First-principles data

Within DFT-r2SCAN, Pca2₁ HfO₂ (lattice-matched to the polar phase's (111) plane under +2% biaxial strain, in its own preferred orientation by energy) (remark: not checked against measurements) is found to have a shortest edge of the pseudocubic cell of 5.071 Å, a middle edge of the pseudocubic cell of 5.091 Å and a longest edge of the pseudocubic cell of 5.299 Å.
Within r2SCAN-D4//ωB97X-D3(BJ), the gas-phase dissociative ionization e⁻ + SiF3(dmp) → SiF2(dmp)⁺ + F + 2 e⁻ (dmp: 3-dimethylaminopropyl) (remark: not checked against measurements) is found to have a thermochemical threshold energy at 0 K of 11.28 eV.
HfO₂:Mg (Pca2₁, 3.12% cation-site substitution, 1.56% of O sites vacant for charge balance) (in-plane lattice fixed to the polar phase's (001) plane at +3% biaxial strain, most stable orientation of this phase, one Hf₃₁MgO₆₃ special quasirandom structure) was studied in r2SCAN+rVV10 (remark: not checked against measurements), where its energy relative to the polar Pca21 film equals -26.4 meV per formula unit.
Aniline adsorbed on clean rhodium (111) surface (at a gas pressure of 10 Pa, in a 0.99 nm² simulation cell) was studied in transition-state theory on optB88-vdW//r2SCAN+rVV10 (remark: not checked against measurements; its electronic state is in doubt; r2SCAN+rVV10's magnetism here may be an artefact), where its log10 of the equilibrium fractional coverage by the intact molecule, ignoring reactions (250 °C) equals 0.0.
the gas-phase reaction Y(OH)₃⁻ → Y(OH)₂⁻ + OH was studied in ωB97M-V//ωB97X-D3(BJ) (remark: not checked against measurements; a structure keeps a stray imaginary mode), where its dissociation energy at 0 K equals 4.81 eV.
gaseous Ti(SH)⁻ (triplet, anion of: (sulfanyl)titanium) was studied in ωB97X-D3(BJ), where its Hirshfeld charge on the Ti atom equals -0.56 e, its Hirshfeld charge on the sulfanyl ligand equals -0.43 e, its Hirshfeld spin population on the Ti atom equals 1.96 and its Hirshfeld spin population on the sulfanyl ligand equals 0.04.
the second transition state in the aqueous cleavage of the Si-Si bond of Si(SiH3)2(OH)-SiH3 (a cluster model of silicon) by OH⁻ (3 further explicit waters, etchant at 1 mol/L, associative path; at this point: Si-Si breaks) was studied in B3LYP-D4/C-PCM, where its Si-Si distance (bond to the leaving group) equals 3.716 Å and its magnitude of the imaginary frequency equals 35 cm-1.
Within ωB97M-V//ωB97X-D3(BJ), the gas-phase reaction RuO4 + Si(OSiH3)3 → RuO3 + Si(O)(OSiH3)3 (second reactant: a molecular model of an E′ centre, which is a threefold Si with an unpaired electron; surface modeled: silica) (remark: not checked against measurements; the pair has a much lower bound form, so the molecule may stay on the site instead) is found to have a reaction enthalpy at 298 K of -184.4 kJ/mol, a Gibbs energy of reaction at 100 °C and 1 bar of -194.5 kJ/mol, a Gibbs energy of reaction at 200 °C and 1 bar of -197.2 kJ/mol, a Gibbs energy of reaction at 300 °C and 1 bar of -199.8 kJ/mol and a Gibbs energy of reaction at 400 °C and 1 bar of -202.5 kJ/mol.
The complex formed by a Ge-for-Si substitution and a C-for-Si substitution in low quartz (silicon dioxide) (net charge 0 e) was studied in DFT-r2SCAN, where its Bader charge of O (one atom 0.7 Å from the defect's centre) equals -1.20 e, its Bader charge of O (one atom 1.9 Å from the defect's centre) equals -1.41 e, its Bader charge of O (one atom 2.3 Å from the defect's centre) equals -1.46 e, its Bader charge of O (one atom 2.4 Å from the defect's centre) equals -1.40 e, its Bader charge of O (one atom 2.5 Å from the defect's centre) equals -1.40 e and its Bader charge of O (one atom 2.7 Å from the defect's centre) equals -1.46 e.
Within r2SCAN+rVV10, wurtzite AlN with B on 16.7% of the cation sites, with the dopants filling adjacent basal planes in turn (stress-free, Al40B8N48 cell, single domain) (remark: this method missed its lab check) is found to have a piezoelectric constant d33 of 5.1 pm/V, a piezoelectric constant d31 of -2.0 pm/V, a piezoelectric constant d15 of -2.7 pm/V and a piezoelectric constant d33,f of a clamped film (along c) of 3.99 pm/V.
Within r2SCAN+rVV10, calcium-doped tetragonal ZrO₂ (space group P42/nmc) with Ca on 6.25% of its cation sites and compensating vacancies on 3.12% of its O sites (in-plane lattice fixed to the polar phase's (111) plane at +2% biaxial strain, most stable orientation of this phase, one Zr₃₀Ca₂O₆₂ special quasirandom structure) (remark: this method missed its lab check; the tetragonal cell is distorted, and is tetragonal only on average) is found to have a mean static permittivity (at fixed strain) of 33.4, a static permittivity normal to the film (at fixed strain, with its fourfold axis at about 55° to the film's normal) of 26.3, a lowest principal static permittivity (at fixed strain) of 23.9, a middle principal static permittivity (at fixed strain) of 28.6 and a highest principal static permittivity (at fixed strain) of 47.8.
Within DFT-HSE06, interstitial As in diamond-cubic Ge (Fd-3m) is found to have a distance from the As atom to its nearest neighbour, Ge (charge +1) of 2.42 Å and a distance from the As atom to its nearest neighbour, Ge (charge -1) of 2.28 Å.